the study of adsorption in HSE06+D4 (starting from r2SCAN's structures) gives tetragonal Pt2Si(001) an adsorption energy of H by HSE06+D4 of -0.59 eV. r²SCAN gives monoclinic Na6B2O7(012) (P21, #4) (remark: may be polar) a surface energy of 0.63 J/m². r²SCAN gives orthorhombic AlCoCaSrO5 (P212121, #19) an energy of formation of -2.69 eV per atom. RPBE gives orthorhombic TiMgN2(010) (Pmc21, #26) an adsorption energy of H by RPBE of 0.19 eV. GGA-PBEsol gives tetragonal Ni2Sm2Li (P4/mbm, #127) a volume of 19.8 Å³ per atom. r²SCAN predicts that SrPd2As2 (P4/mmm) has an energy of formation of -0.82 eV per atom. r²SCAN gives orthorhombic CaCO3 (Cmcm, #63) an energy of formation of -2.41 eV per atom. Experiment gives CaCO3 (phase not stated) a formation enthalpy of -1207.1 kJ/mol (298 K, polymorph not named, listed separately from calcite). r²SCAN gives Sc8RuPd5CuAu (P4/nmm) a net moment of 0.04 μB per atom. r²SCAN gives rhombohedral Ta2TiC2(01-15) (R-3m, #166) a surface energy of 2.37 J/m². r²SCAN predicts that orthorhombic PtNb(110) (Pmmm, #47) has a work function of 4.65 eV. SCAN predicts that rhombohedral ordered In0.5Al1.5O3 (R3, #146) has a calculated band gap of 4.45 eV. r2SCAN, with HSE06's ε∞ gives GdTaO4 (P2/c) a static permittivity of 16.0. HSE predicts that YSiTe3 (P-1) has a calculated band gap of 2.11 eV. r²SCAN gives trigonal Ni7Co12Li2 (P-3m1, #164) an energy of formation of 0.01 eV per atom. r2SCAN+rVV10 gives orthorhombic Rh5Ge2Bi (Pbam, #55) a volume of 15.5 Å³ per atom. r2SCAN+rVV10 gives trigonal InYP2(01-12) (P3m1, #156) a surface energy of 0.97 J/m². r²SCAN predicts that tetragonal Pt2Ca3(201) (P4/mbm, #127) has a surface energy of 0.81 J/m². r²SCAN predicts that Y3Th5Co5Si9 (Amm2) has a bulk modulus of 93 GPa. r²SCAN gives monoclinic GaInTe3 (Cm, #8) an energy of formation of -0.42 eV per atom. r²SCAN predicts that monoclinic Zr2Hf3N4(101) (C2/m, #12) has a surface energy of 1.62 J/m². r2SCAN+rVV10 gives Ta18As5Se4 (P4/nmm) a density of 13.39 g/cm³, an energy above competing phases of 41 meV/atom, a cohesive energy of 7.02 eV/atom and a states at Fermi level of 0.34 per eV per atom. r²SCAN gives monoclinic ZnCu2Ir (C2/m, #12) an energy of formation of -0.05 eV per atom. r2SCANh gives BeSe (P63/mmc) a volume of 14.8 Å³ per atom. r²SCAN gives rhombohedral SnTiCa4Ge4F30 (R-3, #148) a net moment of 0.00 μB per atom.